{"formula": "fluorinated m-ZrO2(-111), F areal density 18.0 × 10¹⁴ cm⁻²", "case": "reaction Zr* + 4 F* + 2 Hhfac(g) → Zr vacancy + ZrF2(hfac)2(g) + 2 HF(g) at a top Zr atom (originally bonded to 6 F; already out on the surface, 6.4 Å from its lattice site), rebuilt surface structure, A_cell = 1.33 nm²", "xc": "ωB97M-V//r2SCAN+rVV10", "remark": "r2SCAN+rVV10 missed its lab check on which materials etch; the last uptake includes an O atom's return to its site; the surface has many rebuilt forms, and lower ones may exist; the surface is metastable, as it has a lower form", "ΔE_overall per atom removed [eV]": 2.02}